Computed values

Crystal & Symmetry & System & Theory & Remark & Result \\
\hline
Ba$_2$CN$_2$Br$_2$ & C2/m & biaxially strained by -0.5% in the (001) plane & r²SCAN & - & lattice parameter a 10.32 Å; cell length b 4.658 Å; unit-cell edge length c 7.847 Å; density 4.204 g/cm³; average nearest-neighbor distance 2.262 Å; distance from bromine to the closest atom in its first coordination shell 3.262 Å \\
Ca$_3$SnSe$_4$ & P4/mmm & at a pressure of 1 GPa & HSE & - & volume per atom 26.1 A^3/atom \\
MoNbS$_2$Se$_2$ & P-6m2 & lattice parameters set to MoVS$_2$Se$_2$ values & rVV10 & without LO-TO splitting & highest phonon wavenumber at q = 0 (without LO–TO splitting) 398 cm⁻¹ \\
GaBP$_2$ & P3m1 & uniaxial strain ∥ [1-100]: +2%, transverse dimensions constant & PET-OMAD-S (machine-learned potential) & - & strain energy 3.452 meV/atom; uniaxial stress σ (positive in tension) 3.578 GPa \\
CaPtCN & P4/nmm & - & r²SCAN & - & density 8.273 g/cm³; average nearest-neighbor distance 1.813 Å; lattice parameter a 3.728 Å; unit-cell edge length c 7.546 Å; average Pt-site bond length (4 nearest neighbors) 2.299 Å \\
Si$_5$C$_3$ & R3m & - & r²SCAN & without LO-TO splitting & highest phonon wavenumber at q = 0 (without LO–TO splitting) 815 cm⁻¹ \\
HfGeO$_4$ & I4$_1$/amd & - & mBJ & - & CBM effective mass 0.56 m₀ \\
Mg2Lu3In & P-3m1 & - & GGA-PBEsol & - & compression modulus 55 GPa \\
RbIrS$_2$ & P-3m1 & - & HSE & - & calculated band gap 2.37 eV \\
TaSi4C4Sn & P3m1 & - & DFT-LDA & - & density of states within about 0.2 eV of the Fermi energy 0.399 states/eV per atom \\
MgCa$_4$O$_5$ & I4/m & - & r²SCAN & - & density 3.395 g/cm³; average nearest-neighbor distance 2.268 Å; lattice parameter a 7.403 Å; unit-cell edge length c 4.723 Å; average Ca-site bond length (6 nearest neighbors) 2.370 Å \\
Heusler Co$_2$MnGa & Fm-3m & - & PET-OMat-S (machine-learned potential) & - & volume per atom 11.5 A^3/atom \\